DFT results

interfacial N-vacancy–H complex in the coherently strained Al0.25Ga0.75N/GaN(0001) heterostructure, 1.6 Å into the Al0.25Ga0.75N from interface 2, the N face, (000-1), of GaN against Al0.25Ga0.75N; DFT-r2SCAN (remark: one site in one model; a metastable level in HSE06; the passivant doesn't stay bonded at the defect; the same calculation in HSE06 missed its lab check); transition level above valence band of GaN (+2/+1) 1.82 eV
V_O near the Al2SiO5/GaN(0001) interface, 3.3 Å deep in amorphous Al2SiO5, from the N-face GaN(000-1) interface (no. 2), at a site with bonds to 1 Al and 1 Si; DFT-HSE06 (remark: one site in one model; one charge is only metastable; a nearby site is lower; a lower state of another sort isn't counted; includes a wider rearrangement of the stack; a lower structure may be missing; this method missed its lab check); transition level above valence band of GaN (+2/+1) 3.50 eV; transition level below conduction band of GaN (+2/+1) -0.29 eV; transition level above valence band of amorphous Al2SiO5 (+2/+1) 4.40 eV; transition level below conduction band of amorphous Al2SiO5 (+2/+1) 1.32 eV
nitrogen vacancy with an added fluorine atom near the interface of SiO2 deposited on the polar faces of GaN, 3.9 Å deep in GaN, interface 1, Ga-face (0001) GaN/SiO2; TASK (remark: one site in one model; a metastable level in HSE06; the same calculation in HSE06 missed its lab check); transition level above valence band of GaN (+2/+1) 2.46 eV; transition level above valence band of GaN (+1/0) 2.00 eV
Ga vacancy near the interface between HfO2 and GaN(0001), 6.1 Å into the GaN from interface 1 (Ga-face (0001) GaN against HfO2), site bonded to 4 N; DFT-HSE06 (remark: one site in one model; this method missed its lab check); transition level above valence band of GaN (0/-1) 1.38 eV; transition level below conduction band of GaN (0/-1) 1.83 eV; transition level above valence band of amorphous HfO2 (0/-1) 2.50 eV; transition level below conduction band of amorphous HfO2 (0/-1) 3.05 eV
N vacancy near the Si3N4/polar-GaN interfaces, 5.1 Å from the Ga-face GaN (0001) interface (interface 1) into the amorphous Si3N4; TASK (remark: one site in one model; a metastable level in HSE06; the glass itself may hold the carrier; includes a wider rearrangement of the stack; the carrier is trapped on other atoms nearby; its rebonding leaves an atom further out short of a bond; the same calculation in HSE06 missed its lab check); transition level above valence band of GaN (+3/+2) 0.85 eV
C on Ga's site with added H near the interface of Al2O3 on GaN(0001), 1.3 Å deep in GaN, interface 1, Ga-face (0001) GaN/Al2O3; HISS (remark: one site in one model; the passivant doesn't stay bonded at the defect; includes a wider rearrangement of the stack; the same calculation in HSE06 missed its lab check); transition level above valence band of GaN (0/-2) 3.82 eV
Ga vacancy near the pseudomorphic Al0.5Ga0.5N/GaN(0001) interface, 4.1 Å from interface 1 toward the Al0.5Ga0.5N interior, Ga-face ((0001)) GaN abutting Al0.5Ga0.5N, 4 N neighbour shell; TASK (remark: one site in one model; a metastable level in HSE06; the defect moves or rebonds away from this site; the same calculation in HSE06 missed its lab check); transition level above valence band of GaN (+3/+2) 0.45 eV